Relaxed structures from a DFT study of Ni(CO)3 adsorbed on Si-terminated NiSi2(111) precovered with 15.6 Ni per nm²

They can include metastable forms and reference structures, such as a clean host or a free molecule. Learned potentials proposed many of the starting structures, and made any amorphous part.

A slab (C3Ni55O3Si72), relaxed in rev-vdW-DF2 with the first 54 atoms held:
133
Lattice="11.5344 0 0 -5.7672 9.9891 0 0 0 30" pbc="T T F"
Si 0 2.22 6
Si 3.845 2.22 6
Si 7.69 2.22 6
Si -1.922 5.55 6
Si 1.922 5.55 6
Si 5.767 5.55 6
Si -3.845 8.879 6
Si 0 8.879 6
Si 3.845 8.879 6
Ni 1.922 1.11 6.785
Ni 5.767 1.11 6.785
Ni 9.612 1.11 6.785
Ni 0 4.44 6.785
Ni 3.845 4.44 6.785
Ni 7.69 4.44 6.785
Ni -1.922 7.769 6.785
Ni 1.922 7.769 6.785
Ni 5.767 7.769 6.785
Si 0 0 7.57
Si 3.845 0 7.57
Si 7.69 0 7.57
Si -1.922 3.33 7.57
Si 1.922 3.33 7.57
Si 5.767 3.33 7.57
Si -3.845 6.659 7.57
Si 0 6.659 7.57
Si 3.845 6.659 7.57
Si 1.922 1.11 9.139
Si 5.767 1.11 9.139
Si 9.612 1.11 9.139
Si 0 4.44 9.139
Si 3.845 4.44 9.139
Si 7.69 4.44 9.139
Si -1.922 7.769 9.139
Si 1.922 7.769 9.139
Si 5.767 7.769 9.139
Ni 0 0 9.924
Ni 3.845 0 9.924
Ni 7.69 0 9.924
Ni -1.922 3.33 9.924
Ni 1.922 3.33 9.924
Ni 5.767 3.33 9.924
Ni -3.845 6.659 9.924
Ni 0 6.659 9.924
Ni 3.845 6.659 9.924
Si 0 2.22 10.709
Si 3.845 2.22 10.709
Si 7.69 2.22 10.709
Si -1.922 5.55 10.709
Si 1.922 5.55 10.709
Si 5.767 5.55 10.709
Si -3.845 8.879 10.709
Si 0 8.879 10.709
Si 3.845 8.879 10.709
Si -1.909 3.322 12.296
Si 1.936 3.32 12.283
Si 5.78 3.32 12.283
Si -3.83 6.654 12.283
Si 0.012 6.653 12.283
Si 3.858 6.652 12.29
Si -5.752 9.982 12.283
Si -1.91 9.982 12.281
Si 1.933 9.982 12.283
Ni 0.026 2.205 13.043
Ni 3.857 2.214 13.042
Ni 7.691 2.205 13.044
Ni 1.927 5.537 13.038
Ni 5.79 5.537 13.038
Ni -1.909 5.556 13.044
Ni -3.833 8.871 13.042
Ni 0.013 8.872 13.042
Ni 3.858 8.882 13.038
Si 9.625 1.12 13.928
Si -0.002 4.424 13.928
Si 3.857 4.445 13.911
Si 7.718 4.423 13.928
Si 1.945 7.756 13.913
Si 5.768 7.756 13.911
Si 1.946 1.096 13.955
Si 5.768 1.097 13.957
Si -1.911 7.775 13.957
Si 0.046 2.193 15.398
Si 7.671 2.194 15.397
Si 3.857 2.267 15.373
Si 1.89 5.515 15.388
Si 5.827 5.515 15.385
Si -1.909 5.579 15.397
Si -3.88 8.845 15.373
Si 0.061 8.844 15.374
Si 3.858 8.924 15.388
Ni 3.864 4.495 16.15
Ni 5.728 7.725 16.15
Ni 1.991 1.07 16.223
Ni 5.734 1.073 16.224
Ni 9.629 1.153 16.173
Ni -0.029 4.403 16.173
Ni 7.754 4.403 16.173
Ni 1.996 7.727 16.152
Ni -1.906 7.816 16.224
Ni 0.065 2.182 17.62
Ni 7.654 2.182 17.619
Ni 3.858 2.268 17.573
Ni 1.899 5.519 17.606
Ni 5.816 5.522 17.603
Ni -1.907 5.599 17.619
Ni -3.88 8.844 17.573
Ni 0.061 8.844 17.575
Ni 3.86 8.915 17.606
Si -1.908 9.981 17.664
Si -1.907 3.321 18.003
Si 3.859 6.651 18.003
Si 1.937 3.318 18.266
Si 5.784 3.319 18.251
Si -3.827 6.65 18.252
Si 0.012 6.651 18.258
Si -5.749 9.982 18.265
Si 1.936 9.983 18.258
Ni 9.627 1.136 18.722
Ni -0.016 4.414 18.722
Ni 7.731 4.415 18.72
Ni 3.86 4.461 18.699
Ni 1.962 7.746 18.7
Ni 5.756 7.746 18.699
Ni 1.982 1.075 18.838
Ni 5.739 1.079 18.839
Ni -1.91 7.81 18.839
Ni -1.903 9.978 20.004
C 2.271 0.909 20.655
C 5.457 0.91 20.656
C -1.904 8.138 20.656
O 1.914 1.116 21.748
O 5.814 1.112 21.75
O -1.9 7.727 21.75

A slab (C3Ni55O3Si72), relaxed in rev-vdW-DF2 with the first 54 atoms held:
133
Lattice="11.5344 0 0 -5.7672 9.9891 0 0 0 30" pbc="T T F"
Si 0 2.22 6
Si 3.845 2.22 6
Si 7.69 2.22 6
Si -1.922 5.55 6
Si 1.922 5.55 6
Si 5.767 5.55 6
Si -3.845 8.879 6
Si 0 8.879 6
Si 3.845 8.879 6
Ni 1.922 1.11 6.785
Ni 5.767 1.11 6.785
Ni 9.612 1.11 6.785
Ni 0 4.44 6.785
Ni 3.845 4.44 6.785
Ni 7.69 4.44 6.785
Ni -1.922 7.769 6.785
Ni 1.922 7.769 6.785
Ni 5.767 7.769 6.785
Si 0 0 7.57
Si 3.845 0 7.57
Si 7.69 0 7.57
Si -1.922 3.33 7.57
Si 1.922 3.33 7.57
Si 5.767 3.33 7.57
Si -3.845 6.659 7.57
Si 0 6.659 7.57
Si 3.845 6.659 7.57
Si 1.922 1.11 9.139
Si 5.767 1.11 9.139
Si 9.612 1.11 9.139
Si 0 4.44 9.139
Si 3.845 4.44 9.139
Si 7.69 4.44 9.139
Si -1.922 7.769 9.139
Si 1.922 7.769 9.139
Si 5.767 7.769 9.139
Ni 0 0 9.924
Ni 3.845 0 9.924
Ni 7.69 0 9.924
Ni -1.922 3.33 9.924
Ni 1.922 3.33 9.924
Ni 5.767 3.33 9.924
Ni -3.845 6.659 9.924
Ni 0 6.659 9.924
Ni 3.845 6.659 9.924
Si 0 2.22 10.709
Si 3.845 2.22 10.709
Si 7.69 2.22 10.709
Si -1.922 5.55 10.709
Si 1.922 5.55 10.709
Si 5.767 5.55 10.709
Si -3.845 8.879 10.709
Si 0 8.879 10.709
Si 3.845 8.879 10.709
Si -1.91 3.322 12.289
Si 1.931 3.325 12.283
Si 5.782 3.325 12.283
Si -3.832 6.652 12.288
Si 0.013 6.653 12.289
Si 3.857 6.655 12.287
Si -5.758 9.98 12.287
Si -1.91 9.979 12.283
Si 1.938 9.98 12.287
Ni 0.012 2.211 13.037
Ni 3.856 2.213 13.036
Ni 7.701 2.211 13.038
Ni -1.91 5.542 13.042
Ni 1.936 5.543 13.038
Ni 5.778 5.543 13.038
Ni -3.834 8.873 13.037
Ni 0.013 8.874 13.037
Ni 3.857 8.872 13.046
Si 1.923 1.097 13.931
Si 5.79 1.097 13.932
Si 9.623 1.105 13.931
Si 0.016 4.43 13.925
Si 3.856 4.446 13.932
Si 7.697 4.431 13.925
Si -1.911 7.768 13.925
Si 1.932 7.762 13.931
Si 5.779 7.762 13.931
Si 3.86 2.211 15.332
Si 0.011 2.208 15.391
Si 7.704 2.21 15.392
Si -1.907 5.541 15.387
Si 1.938 5.546 15.392
Si 5.775 5.544 15.391
Si -3.837 8.875 15.39
Si 0.016 8.871 15.392
Si 3.859 8.871 15.406
Ni 1.936 1.101 16.188
Ni 5.79 1.097 16.188
Ni 9.628 1.097 16.174
Ni 0.016 4.43 16.166
Ni 3.859 4.432 16.188
Ni 7.709 4.434 16.165
Ni -1.908 7.755 16.165
Ni 1.942 7.761 16.175
Ni 5.784 7.759 16.174
Ni 3.86 2.211 17.493
Ni 0.023 2.199 17.611
Ni 7.689 2.2 17.612
Ni -1.908 5.541 17.603
Ni 1.952 5.539 17.612
Ni 5.76 5.537 17.611
Ni -3.838 8.891 17.61
Ni 0.017 8.889 17.612
Ni 3.858 8.872 17.634
Si 3.858 0.009 18.114
Si -1.91 3.322 18.148
Si 1.952 3.312 18.107
Si 5.765 3.313 18.117
Si -3.832 6.652 18.137
Si 0.013 6.652 18.149
Si 3.858 6.649 18.203
Si -5.752 9.982 18.202
Si 1.933 9.983 18.191
Ni 9.623 1.115 18.737
Ni 0.022 4.426 18.713
Ni 7.693 4.429 18.713
Ni -1.912 7.771 18.712
Ni 1.924 7.757 18.738
Ni 5.79 7.755 18.736
Ni 1.947 1.111 18.858
Ni 5.766 1.109 18.862
Ni 3.855 4.417 18.861
Ni 3.855 2.212 19.979
C 2.364 1.355 20.745
C 3.853 3.93 20.748
C 5.339 1.355 20.75
O 1.828 1.048 21.735
O 5.875 1.044 21.738
O 3.851 4.545 21.739
